{"formula": "double perovskite Ba₂CaReO₆", "sg": "I4/m, no. 87", "case": "(100) surface plane, slab thickness = 5.9 Å", "xc": "optB88-vdW", "mean density of states in a window of roughly ±0.2 eV centred on E_F [states/eV per atom]": 0.547}